Computed values

## amorphous SiO2 surface at a coverage of 4.1 OH per nm², B atom (bonded to 3 O of the surface) of the adsorbed product of the step O-H* + (O)2BCl* → (O)3B* + HCl (earlier: BCl3 binds at O-H and loses Cl as HCl, then the grafted group loses Cl as HCl to another O-H), coverage 0.69 per nm²
r2SCAN ΔSCF on r2SCAN+rVV10 geometries results
remark: its lab check passed, but had no case like this; one small patch, and a learned potential made the glass; the surface is metastable, as it has a lower form; the product may have lower forms
BE(B 1s) relative to E_vac of the surface prior to adsorption (single-line experimental calibration): 199.06 eV

## water interstitial (H2O or 2 OH) in a-InGaZnO4 (low density, 5.53 g cm⁻³), mean over sites beside voids, Fermi level at the conduction band minimum, against water vapour
r²SCAN results
remark: a learned potential made the glass; not checked against measurements, and a related check on crystals missed; without dispersion
formation energy (charge 0, as two hydroxyls): -1.39 eV
formation energy (charge 0, as a whole molecule): -0.99 eV

## HCOOH* dissociation to CHOH* and O* on the Mo(110) surface at a Cp precoverage of 2.3 nm⁻², 1.75 nm² cell
harmonic transition-state theory on RPBE//rev-vdW-DF2 results
remark: the barrier may be too high, as the path starts above the reactants' lowest state; any barrier to entering the layer is left out
log10 of the reactive sticking coefficient at 300 °C, neglecting site blocking by the layer: -4.9

## atomic N adsorbate on Si(110) capped with one H per top Si atom, coverage 0.80 per nm²
rev-vdW-DF2//r2SCAN+rVV10 results
remark: not checked against measurements; at best metastable, as a reacted form is lower in r2SCAN+rVV10; a bond of the surface opens
adsorption energy (negative if bound): -4.30 eV
E_ads (vs. ½ N2): 0.86 eV

## clean Ru(0001), tricarbonyl(trimethylenemethane)ruthenium adsorbed on a full inhibitor layer of pyridine (bound by pyridine → pyridine*; 2.5 per nm²), less one molecule per cell,, 1.57 nm² cell
rev-vdW-DF2//r2SCAN+rVV10 results
remark: not checked against measurements
adsorption energy of the intact molecule, negative when bound: -2.51 eV

## OSiO* → SiO* + O* on Rh(211)
rev-vdW-DF2 results
breaking O-Si bond distance at the TS: 2.29 Å
abs(ν_imag) at the TS, rigid slab: 318 cm-1
net charge on the adsorbate at the saddle point (Bader partitioning): -0.31 e
zero-point energy correction to the forward activation energy: -0.05 eV

## slab model of the orthorhombic Pbcn HfO2 (001) surface (free-standing, 8 cation layers), indexed on a 4.9 × 5.7 × 5.2 Å cell, bare
r2SCAN+rVV10 results
remark: not checked against measurements
mean cation–anion bond length in cation layer 1 (numbered from the surface, average of the two faces): 2.020 Å
mean cation–anion bond length in cation layer 2 (numbered from the surface, average of the two faces): 2.077 Å
mean cation–anion bond length in cation layer 3 (numbered from the surface, average of the two faces): 2.083 Å
mean cation–anion bond length in cation layer 4 (numbered from the surface, average of the two faces): 2.081 Å

## gas-phase reaction CH2CHCHCCCH2 → CH2CHCCCCH + H2
RPBE//PBE0-D3(BJ) results
remark: the same calculation in ωB97M-V missed its lab check on main-group barriers
enthalpy of activation at 298 K for a single step: 322.8 kJ mol⁻¹